baddeleyite (ZrO₂), Sc_Zr-N_O pair, charge +1, spin 1/2, on the O site with 3 Zr at a mean 2.09 Å, about C1 symmetry, nucleus: Zr with 7 O at 2.08 to 2.28 Å, 3.14 Å from the atom with the most spin by HSE06 (remark: the isotropic part lacks core polarization) → axial ⁹¹Zr hyperfine coupling b (A∥ = a + 2b) -1.80 MHz
ZrHfO₄ (Pc, monoclinic), Si_Hf-La_Hf pair, polar orthorhombic phase, Hf and Zr in alternate (001) planes, charge 0, spin 1/2, about C1 symmetry, nucleus: Zr with 7 O at 2.05 to 2.26 Å, 2.26 Å from the atom with the most spin by r²SCAN on HSE06 geometries (remark: a lower, rearranged state exists; the isotropic part lacks core polarization; in a test radical the isotropic part was over 25% off the all-electron value) → axial ⁹¹Zr hyperfine coupling b (A∥ = a + 2b) 0.45 MHz